## grain-boundary diffusion of C in the fcc Cu Σ5 (001) twist boundary
RPBE results
remark: the same calculation in r2SCAN missed its lab check
excess energy of C on a substitutional site over the most favorable C configuration there: 0.71 eV
E(C_i) − E(most stable C state there): 0.00 eV